{"compound": "tetragonal In3Ga3Al2P8", "space_group": "P-4", "system": "neutral vacancy on the Al sublattice (V_Al) (site 2 of 2), 32-atom supercell, elemental reference states", "method": "DFT (r2SCAN)", "defect formation energy [eV]": 5.4}